Simulation summary

At the r²SCAN level, Ti<sub>2</sub>CuSi<sub>4</sub>(171) (Cmcm) shows a surface energy of 1.8 J/m².
According to r²SCAN+rVV10, CaY<sub>2</sub>O<sub>2</sub>(105) (I4/mmm) has a surface energy of 0.8 J/m².